DFT results

- (101)-oriented alpha-cristobalite SiO2 with 4.9 Q3 Si-OH surface sites per nm², band of the symmetric C-H stretch of CH2 bonded to two C (2 modes per cell) at the reacting site after the step O-H* + SiMe3(NC4H8) → O-SiMe2(NC4H8)* + CH4, cell area 1.6 nm²: rev-vdW-DF2 (remark: the product may have lower forms) ⟨d⟩ of the stretching bonds 1.101 Å
- Si(100)-(2×1):H with one H bonded to each Si of every dimer, band of the C-C stretch of CH bonded to two C (mixed with the bend of CH bonded to two C; 2 modes per cell) at the reacting site after the step Si-H* + Ir(acac)3 → Si-Ir(acac)2* + Hacac, cell area 1.2 nm²: rev-vdW-DF2 (remark: the product may have lower forms) ⟨d⟩ of the stretching bonds 1.407 Å
- bare ruthenium (0001) substrate, band of the symmetric C-H stretch of CH3 bonded to N (3 modes per cell) at the reacting site after the step Ta(NMe2)5 → Ta(NMe2)4* + NMe2*, cell area 1.0 nm²: r2SCAN+rVV10 (remark: the product may have lower forms) ⟨d⟩ of the stretching bonds 1.103 Å, Cartesian spring constant between the bonded atoms along the internuclear axis 26.6 eV/Å²
- β-Si3N4(0001) surface terminated with 6.0 NH2 and 6.0 NH per nm², band of the N-C stretch of CH2 bonded to C and N (mixed with the N-C stretch of CH3 bonded to N; the higher in wavenumber of 2 such; 3 modes per cell) at the reacting site after the step N-H* + Hf(NEtMe)4 → N-Hf(NEtMe)3* + HNEtMe, cell area 1.5 nm²: r2SCAN+rVV10 (remark: the product may have lower forms) ⟨d⟩ of the stretching bonds 1.452 Å, Cartesian spring constant between the bonded atoms along the internuclear axis 18.4 eV/Å², assigned motion's contribution to the vibrational band 31 %
- OH-terminated α-Al2O3(0001) with 15.3 bridging OH nm⁻², band of the symmetric C-H stretch of CH3 bonded to Si (3 modes per cell) at the reacting site before the step O-SiMe3* + Al2Me6 → O-Al2Me5* + SiMe4 (earlier: SiMe3(NMe2) binds at O-H and loses NMe2 as HNMe2), cell area 1.4 nm²: r2SCAN+rVV10 ⟨d⟩ of the stretching bonds 1.095 Å, Cartesian spring constant between the bonded atoms along the internuclear axis 29.8 eV/Å²
- bare cobalt (0001) substrate, band of the Mo-O stretch of O bonded to Co and Mo (one mode per cell) at the reacting site after the step MoO2Cl2 → MoO2Cl* + Cl*, cell area 0.8 nm²: PBEsol (remark: the product may have lower forms) ⟨d⟩ of the stretching bonds 1.768 Å
- amorphous InGaZnO4 with 6.9 OH per nm², band of the Si-H stretch of SiH2 bonded to two O (2 modes per cell) at the reacting site after the step O-SiH2(NHtBu)* + H2O → O-SiH2(OH)* + tBuNH2 (earlier: SiH2(NHtBu)2 binds at O-H and loses NHtBu as tBuNH2), 1.2 nm² cell: PBEsol (remark: one small patch, and a learned potential made the glass; the product may have lower forms) ⟨d⟩ of the stretching bonds 1.495 Å
- amorphous HfO2 with 6.7 OH per nm², band of the antisymmetric Hf-O stretch of O bonded to two Hf (one mode per cell) at the reacting site before the step O-HfCl3* + H2O → O-HfCl2(OH)* + HCl (earlier: HfCl4 binds at O-H and loses Cl as HCl), 1.2 nm² cell: r2SCAN+rVV10 (remark: one small patch, and a learned potential made the glass) ⟨d⟩ of the stretching bonds 1.904 Å, Cartesian spring constant between the bonded atoms along the internuclear axis 24.0 eV/Å², assigned motion's contribution to the vibrational band 79 %
- bare molybdenum (110) substrate, band of the C-H stretch of CH bonded to two C and O (one mode per cell) at the reacting site after the step AlMe2(OiPr) → AlMe(OiPr)* + Me*, cell area 1.1 nm²: rev-vdW-DF2 (remark: the product may have lower forms) ⟨d⟩ of the stretching bonds 1.123 Å
- bare GaN(10-10) surface, band of the Ga-Cl stretch of Cl bonded to Ga (one mode per cell) at the reacting site after the step HfCl4 → HfCl3* + Cl*, cell area 1.0 nm²: r2SCAN+rVV10 (remark: the product may have lower forms) ⟨d⟩ of the stretching bonds 2.192 Å, Cartesian spring constant between the bonded atoms along the internuclear axis 9.8 eV/Å²